formula; symmetry; system; theory; remark; result; measured
B2 TiCo; Pm-3m; -; GGA-PBE; doubtful; "ρ_calc 6.778 g cm⁻³; mean NN distance 2.571 Å; length of lattice vector a 2.969 Å; avg. NN distance at the Co site (8 neighbors) 2.571 Å"; a = 2.99 Å (A2, probably ordered as B2 type)
defect chalcopyrite Ga2ZnSe4; I-4, No. 82; under biaxial strain of +1% in the (001) plane; GGA-PBE; -; theoretical lowest direct band-gap energy E_dir 1.366 eV; unstrained Ga2ZnSe4 (defect chalcopyrite, I-4): band gap = 2.2 eV (298 K, approximate)
MoSTe; P-3m1, No. 164; -; PBE+D3(BJ); doubtful: the gap is so narrow that the bands may be crossed or inverted; theoretical lowest direct band-gap energy E_dir 1.331 eV; -
ScPO4; I-4, No. 82; under biaxial strain of +2.4% in the (001) plane; PET-OMAD-S (machine-learned potential); without LO-TO splitting; top zone-centre optical mode 1052 1/cm; -
Zn2CdMgO4; Pm, No. 6; -; GGA-PBEsol; -; average volume per atom 12.9 A^3/atom; -
Pt2Pd2GeSi3; Pm; -1% biaxial strain in the (001) plane; PET-OMAD-S (machine-learned potential); -; "E(ε) − E(0) 2.165 meV/atom; mean in-plane stress σ∥ (positive = tensile) -2.223 GPa"; -
Pt2RbS3; R-3m, No. 166; -; GGA-PBEsol; -; heat of formation -0.72 eV per atom; -
Ba3P4; Fdd2, No. 43; -; r2SCAN meta-GGA; -; electron band mass 0.75 m0; -